Computed values

crystal; system; theory; remark; vertical ionisation energy (VIE) [eV]; IP_ad [eV]
gaseous ZnMe2(PMe3); name: dimethyl(trimethylphosphine)zinc; PBE0-D3(BJ)//ωB97X-D3(BJ); not checked against measurements; 7.95; 7.02